Crystal, Space group, Functional, Remark, Result
tetragonal Bi3PbIn4(103), #140, r2SCAN+rVV10, -, surface energy 0.50 J/m²
Fe3Ge, Pm-3m, "r2SCAN, for the best-conducting or the mean polarisation", above a zero of ε1 at 3.94 eV that is too damped to count, energy of the lowest plasmon for the best-conducting or the mean polarisation 18.57 eV